At the r2SCAN+U level, Mo4O11 in P1 shows a magnetic moment of 0.00 μB/atom. At the r2SCAN level, LaRu2SnP in P4/nmm shows a width of the energy range where the principal components of Re ε differ in sign of 0.00 eV and an average interband contribution to Im(ε) in the 800–2500 nm range of 27. According to HSE06, C32H20Cl4Cu2N2O8 in C2/m has a calculated E_g of 3.89 eV. According to r2SCAN, Ru3Rh in Pmm2 has a Bader partial charge averaged over Ru sites of 0.06 e and a Bader partial charge averaged over Rh sites of -0.17 e. At the r2SCAN level, AgCr2Se4 in Fd-3m shows a J_s of 0.41 T and a spin polarisation at the Fermi level of 47 %. According to r2SCAN, ZrRhGa in P-62m has a bulk elastic modulus of 160 GPa. According to r2SCAN+rVV10, Tl3MnSn2Se6 in C2/m has a Bader partial charge averaged over Tl sites of 0.52 e, a Bader partial charge averaged over Mn sites of 1.17 e, a Bader partial charge averaged over Sn sites of 1.23 e and a Bader partial charge averaged over Se sites of -0.87 e. According to r2SCAN, TiV3Mo3 in P-1 has a single-crystal elastic constant C24 of 4.9 GPa, a single-crystal elastic constant C25 of -18.2 GPa, a single-crystal elastic constant C26 of 18.1 GPa, a single-crystal elastic constant C34 of 6.4 GPa, a single-crystal elastic constant C35 of 20.4 GPa and a single-crystal elastic constant C36 of -13.6 GPa. According to r2SCAN+rVV10, NaAgMnTe3 in P2_1/m has a μ_Mn of 3.87 Bohr magnetons. At the r2SCAN level, Hf3ZrNi2 in Fmm2 shows an optical dielectric constant (real part, 633 nm) of -6.9 and an ε_2 at 633 nm of 22. According to r2SCAN, Li2HgInF8 in I-4m2 has a spacing between the uppermost valence band and the next one of like spin of 0.09 eV. According to r2SCAN+rVV10, CaTiSb3 in Pbcm has an average QTAIM atomic volume of Ca of 14.8 Å^3, an average QTAIM atomic volume of Ti of 11.7 Å^3 and an average QTAIM atomic volume of Sb of 34.0 Å^3.